Calculated properties

Formula	Case	Theory	Remark	Result
a-Al3O3N	reaction Al-O + HBr → Al-Br + H-O of one molecule with one Al-O bond, one typical site, r(Al–O) = 1.76 Å, CN of attacked Al = 2 O + 2 N, CN of leaving O = 3 Al, θ(Al–O–Al) = 93°, 137° from the reacting bond	PBE0-D3(BJ) on r²SCAN+rVV10 geometries	the same calculation in r2SCAN+rVV10 missed its lab check on reaction energies; a learned potential made the glass; other bonds change too; the search is unsure in glasses with a metal; the attacked bond doesn't fully break	ΔE_rxn (vs. free molecule + empty glass, negative = favourable) 2.50 eV
vacant Ge site near the boundary between SiO2 and a Ge(001) substrate	d = 4.9 Å into Ge from interface 1, 4 bonded Ge neighbours	HSE06	one site in one model; not converged with the cell's size; this method missed its lab check	Et − Ev (0/-1), Ge 0.05 eV; Ec − E(0/-1), Ge 0.62 eV; Fermi level above the amorphous SiO2 VBM at which charge states 0 and -1 have equal formation energy 3.45 eV; EC − Et (0/-1, a-SiO2) 4.03 eV; Et − Ev (-1/-2), Ge 0.28 eV; Ec − E(-1/-2), Ge 0.39 eV